Computed values

When ZrHfCS (P6̄m2) is calculated with MS-PBEl, the density of states within about 0.4 eV of the Fermi level is 0.211 states/eV per atom.